Simulation summary

Co6AlGe (P4/mmm) was studied in DFT-r2SCAN, where its bulk modulus equals 196 GPa. Within r²SCAN+rVV10, ZrCl2 (P63/mmc) is found to have a bulk modulus of 39 GPa. KNaScInO4 (R3m) was studied in DFT-r2SCAN, where its bulk modulus equals 107 GPa. Within DFT-r2SCAN, Na4Ag2O (I4/mmm) is found to have a bulk modulus of 39 GPa.